Compound, Space group, System, Method, Calculated E_gap [eV]
Zr4FeNiSb2, Pm, -, HSE06, 0.00
CsK2AsO4, I-42m, +1% uniaxial strain along [110], LDA, 3.25